DFT results

1. Cd4 Hf1 O8 Sn1 (P2/m), at 7.5 GPa: HSE06@PBE computed minimum direct band gap 2.617 eV
2. HfSi4C5 (P3m1): DFT (PBEsol) computed minimum direct band gap 1.054 eV